DFT results

formula; symmetry; case; theory; remark; result
rhombohedral MoS2; -; under uniaxial strain of +2% in the [1-100] direction, other dimensions fixed; rVV10; -; lowest q = 0 optical phonon frequency ν_opt (minus sign if imaginary) 264.4 cm^-1
Ga1 In2 La3; P-3m1, no. 164; uniaxial strain ∥ [11-20]: -1.5%; PBEsol; -; lowest q = 0 optical phonon frequency ν_opt (minus sign if imaginary) 58.56 cm^-1
Mg3BeSe2Te2; R3m; -; PBEsol; -; lowest q = 0 optical phonon frequency ν_opt (minus sign if imaginary) 33.60 cm^-1
Sr2Pd2Ag; Immm; +1.5% shear strain between [010] and [100]; PBEsol; -; lowest q = 0 optical phonon frequency ν_opt (minus sign if imaginary) 71.28 cm^-1
Au1 Br1 Cs1 Rb1; F-43m, no. 216; -; r²SCAN; -; lowest q = 0 optical phonon frequency ν_opt (minus sign if imaginary) 50.91 cm^-1
Au2 Mg1 S4; I41/a, no. 88; -; PBEsol; -; lowest q = 0 optical phonon frequency ν_opt (minus sign if imaginary) 62.34 cm^-1
Ga2 Mg1 Se4; R-3m, no. 166; -; PET-OMat-S+D3(BJ) (machine-learned potential); -; lowest q = 0 optical phonon frequency ν_opt (minus sign if imaginary) 30.07 cm^-1
Au1 Mg2 Sr1; Cmcm, no. 63; -; r²SCAN; -; lowest q = 0 optical phonon frequency ν_opt (minus sign if imaginary) 53.21 cm^-1
KGeP; R3m; -; PBEsol; -; lowest q = 0 optical phonon frequency ν_opt (minus sign if imaginary) 96.62 cm^-1
Ge1 Se1 Te1; C2/m, no. 12; -; rVV10; -; lowest q = 0 optical phonon frequency ν_opt (minus sign if imaginary) 48.28 cm^-1
Hg1 S1 Se1 Zn1; P3m1, no. 156; +3% (0001) biaxial strain; PBEsol; -; "lowest q = 0 optical phonon frequency ν_opt (minus sign if imaginary) 34.39 cm^-1; lattice thermal conductivity in the c direction at 300 K 1.175 W/(m·K)"
Mg1 S6 V2; C2/m, no. 12; -; r²SCAN; -; lowest q = 0 optical phonon frequency ν_opt (minus sign if imaginary) 86.65 cm^-1
A15 V3Pt; Pm-3n; -0.75% uniaxial strain along [110]; MEAM (force field); -; lowest q = 0 optical phonon frequency ν_opt (minus sign if imaginary) 102.2 cm^-1
SnCd2SSe2; P3m1; -; r²SCAN; -; lowest q = 0 optical phonon frequency ν_opt (minus sign if imaginary) 45.84 cm^-1
Mo1 Ni5; Cmmm, no. 65; -; HSE06; -; lowest q = 0 optical phonon frequency ν_opt (minus sign if imaginary) 159.8 cm^-1
Hf1 Mn3 Ti2 V6; Immm, no. 71; biaxially strained by -3.6% in the (001) plane, cell otherwise fixed; r²SCAN; -; lowest q = 0 optical phonon frequency ν_opt (minus sign if imaginary) 145.1 cm^-1
Ta2ZnC; R3m; -; r²SCAN; -; lowest q = 0 optical phonon frequency ν_opt (minus sign if imaginary) 108.2 cm^-1
NaNO2; C2; -; HSE06; doubtful: it relaxed to a cell whose proportions differ from the given one's by over 8%; lowest q = 0 optical phonon frequency ν_opt (minus sign if imaginary) 65.69 cm^-1
kesterite Ag2ZnSnTe4; -; +0.75% (001) biaxial strain; SOGGA; -; lowest q = 0 optical phonon frequency ν_opt (minus sign if imaginary) 27.91 cm^-1
Cd1 Sn1 Te2; P3m1, no. 156; biaxially strained by +3% in the (0001) plane, cell otherwise fixed; rVV10; -; lowest q = 0 optical phonon frequency ν_opt (minus sign if imaginary) 14.36 cm^-1
C1 Si5 Y8; I-4, no. 82; biaxially strained by +2.4% in the (001) plane, cell otherwise fixed; PET-OMat-S (machine-learned potential); -; lowest q = 0 optical phonon frequency ν_opt (minus sign if imaginary) 44.06 cm^-1
In6P3AsSb2; P3m1; -1.5% uniaxial strain along [1-100], other dimensions held; r²SCAN; -; lowest q = 0 optical phonon frequency ν_opt (minus sign if imaginary) 25.86 cm^-1
Na2 O4 Te1; I-42m, no. 121; -; PBEsol; -; "lowest q = 0 optical phonon frequency ν_opt (minus sign if imaginary) 110.4 cm^-1; average high-frequency dielectric constant 2.346; isotropically averaged refractive index n(λ → ∞) 1.532; birefringence Δn (ne − no) 0.018"
Ag1 Cu3 Nb6; Amm2, no. 38; -0.75% (010) biaxial strain; PBEsol; -; lowest q = 0 optical phonon frequency ν_opt (minus sign if imaginary) 57.40 cm^-1
In4AlGaN6; Pm; +1% uniaxial strain along [100]; GFN1-xTB (tight binding); -; lowest q = 0 optical phonon frequency ν_opt (minus sign if imaginary) 61.84 cm^-1
Br2 Co1 F2 K2; C2/m, no. 12; -; CHGNet 0.3.0 (machine-learned potential); -; lowest q = 0 optical phonon frequency ν_opt (minus sign if imaginary) 40.67 cm^-1
Ba1 F6 Th1; Fm-3m, no. 225; -; PET-MAD-S 1.6 (machine-learned potential); -; lowest q = 0 optical phonon frequency ν_opt (minus sign if imaginary) -78.32 cm^-1
In3ScAl2Sb6; Pmm2; -; SevenNet-0 (machine-learned potential); -; lowest q = 0 optical phonon frequency ν_opt (minus sign if imaginary) 27.41 cm^-1
Pt2CoAl3; P4/mmm; -; r²SCAN; -; lowest q = 0 optical phonon frequency ν_opt (minus sign if imaginary) 52.43 cm^-1
Ga3AlN2As2; Cm; -; PBEsol; -; lowest q = 0 optical phonon frequency ν_opt (minus sign if imaginary) 56.59 cm^-1
Cu1 Sb1 Sn1; F-43m, no. 216; -; LDA; -; lowest q = 0 optical phonon frequency ν_opt (minus sign if imaginary) 96.44 cm^-1
Al1 Pt2 Sb1 Zr2; I-42d, no. 122; -; PET-OMat-S (machine-learned potential); -; lowest q = 0 optical phonon frequency ν_opt (minus sign if imaginary) 97.96 cm^-1